Q: What does GGA-PBE give for CoPdSi$_{2}$ (Pmn2$_{1}$)?
A: The electronic density of states near the Fermi level (within about 0.2 eV) is 0.338 states/eV per atom.

Task: estimate the r²SCAN result for AsBGaSb (R3m) (at 1 GPa).
Answer: electronic density of states near the Fermi level (within about 0.2 eV) 0.341 states/eV per atom and ⟨v$_{F}$⟩ 9.326 10⁵ m/s

Task: estimate the r²SCAN result for Ti4Si3Ge (Fmmm) (-2.4% uniaxial strain along [001]).
Answer: electronic density of states near the Fermi level (within about 0.2 eV) 0.536 states/eV per atom, strain energy E$_{s}$ 2.030 meV/atom and σ$_{uniaxial}$ (tensile > 0) -1.762 GPa

Q: What does GGA-PBE give for B$_{2}$CoPd (Pmn2$_{1}$)?
A: The electronic density of states near the Fermi level (within about 0.2 eV) is 0.461 states/eV per atom.

Task: estimate the GGA-PBEsol result for CaCd$_{2}$S$_{3}$ (Cmmm).
Answer: electronic density of states near the Fermi level (within about 0.2 eV) 0.185 states/eV per atom

Task: estimate the GGA-PBEsol result for TiNbRu4Al2 (P4/mmm) (+2% biaxial strain in the (001) plane, other dimensions held).
Answer: electronic density of states near the Fermi level (within about 0.2 eV) 0.651 states/eV per atom, strain energy E$_{s}$ 17.56 meV/atom and average of the two in-plane principal stresses (tension taken as positive) 10.02 GPa

Task: estimate the GGA-PBEsol result for RuCoNiSi6 (Imm2) (at 16 GPa).
Answer: electronic density of states near the Fermi level (within about 0.2 eV) 0.302 states/eV per atom

Q: What does r²SCAN give for AlCoN$_{2}$Ti$_{4}$ (P-6m2) (at 3 GPa)?
A: The electronic density of states near the Fermi level (within about 0.2 eV) is 0.716 states/eV per atom.

Q: What does MS2 give for AgAlPtRu$_{2}$ (I4mm)?
A: The electronic density of states near the Fermi level (within about 0.2 eV) is 1.058 states/eV per atom.

Task: estimate the GGA-PBEsol result for Mo$_{3}$NbW$_{2}$ (C2/m) (+0.8% biaxial strain in the (001) plane).
Answer: electronic density of states near the Fermi level (within about 0.2 eV) 0.480 states/eV per atom

Q: What does rSCAN give for CaAgGe (P-62m) (+1.5% biaxial strain in the (0001) plane, other dimensions held)?
A: The electronic density of states near the Fermi level (within about 0.2 eV) is 0.534 states/eV per atom, the strain energy E$_{s}$ is 4.097 meV/atom and the average of the two in-plane principal stresses (tension taken as positive) is 2.028 GPa.

Task: estimate the LAK result for AsSn$_{4}$ (I4/mmm) (on the lattice of Bi4As).
Answer: electronic density of states near the Fermi level (within about 0.2 eV) 0.518 states/eV per atom

Task: estimate the LAK result for CrHfN$_{3}$Ti (P3m1).
Answer: electronic density of states near the Fermi level (within about 0.2 eV) 0.323 states/eV per atom, spin polarisation near the Fermi level -8.58 % and maximum atom-resolved spin moment 2.503 Bohr magnetons

Task: estimate the GGA-PBEsol result for Au$_{3}$Cu$_{3}$Sn$_{2}$ (P-6m2) (+1.6% biaxial strain in the (10-10) plane, other dimensions held).
Answer: electronic density of states near the Fermi level (within about 0.2 eV) 0.280 states/eV per atom, strain energy E$_{s}$ 6.401 meV/atom and average of the two in-plane principal stresses (tension taken as positive) 3.777 GPa

Task: estimate the WC result for rock-salt AgF (Fm-3m) (+0.75% biaxial strain in the (001) plane) (remark: doubtful).
Answer: electronic density of states near the Fermi level (within about 0.2 eV) 0.187 states/eV per atom

Task: estimate the PW91 result for Cu$_{2}$NiRu (R3m).
Answer: electronic density of states near the Fermi level (within about 0.2 eV) 0.999 states/eV per atom and ⟨v$_{F}$⟩ 3.238 10⁵ m/s

Q: What does PBE+D3(BJ) give for NbS$_{4}$W (P-6m2) (+1.5% biaxial strain in the (0001) plane)?
A: The electronic density of states near the Fermi level (within about 0.2 eV) is 0.443 states/eV per atom, the strain energy E$_{s}$ is 7.269 meV/atom and the average of the two in-plane principal stresses (tension taken as positive) is 3.963 GPa.

Q: What does GGA-PBE give for NaSeSnTe (R3m) (at 8 GPa)?
A: The electronic density of states near the Fermi level (within about 0.2 eV) is 0.334 states/eV per atom and the ⟨v$_{F}$⟩ is 5.665 10⁵ m/s.

Q: What does LAK give for CoTi (Pm-3m) (remark: doubtful)?
A: The electronic density of states near the Fermi level (within about 0.2 eV) is 0.511 states/eV per atom, the ⟨v$_{F}$⟩ is 4.305 10⁵ m/s, the spin polarisation near the Fermi level is 68.89 % and the maximum atom-resolved spin moment is 1.651 Bohr magnetons.

Task: estimate the GGA-PBEsol result for Sn (P6$_{3}$/mmc).
Answer: electronic density of states near the Fermi level (within about 0.2 eV) 0.050 states/eV per atom, Hill shear modulus 22.41 GPa, Hill-averaged Young's modulus 57.13 GPa, elastic stiffness coefficient c$_{11}$ 74.73 GPa, elastic stiffness coefficient c$_{12}$ 29.65 GPa and elastic stiffness coefficient c$_{13}$ 22.29 GPa
As measured, Sn (tetragonal, I41/amd) has a shear modulus of 18 GPa (298 K). As measured, Sn (β, I41/amd) has a Young's modulus of 54 GPa.

Task: estimate the DFT-LDA result for B2 MnNi (Pm-3m).
Answer: electronic density of states near the Fermi level (within about 0.2 eV) 0.950 states/eV per atom, ⟨v$_{F}$⟩ 3.072 10⁵ m/s, spin polarisation near the Fermi level -45.58 % and maximum atom-resolved spin moment 3.148 Bohr magnetons

Task: estimate the r²SCAN result for Nb (Im-3m) (at 5 GPa).
Answer: electronic density of states near the Fermi level (within about 0.2 eV) 1.410 states/eV per atom and ⟨v$_{F}$⟩ 6.027 10⁵ m/s

Task: estimate the PBE+D3(BJ) result for IInMgTe$_{2}$ (P2/m) (on the lattice of MgInSe2I).
Answer: electronic density of states near the Fermi level (within about 0.2 eV) 0.187 states/eV per atom

Task: estimate the GGA-PBEsol result for GaInSb$_{2}$ (C2/m).
Answer: electronic density of states near the Fermi level (within about 0.2 eV) 0.419 states/eV per atom and ⟨v$_{F}$⟩ 9.543 10⁵ m/s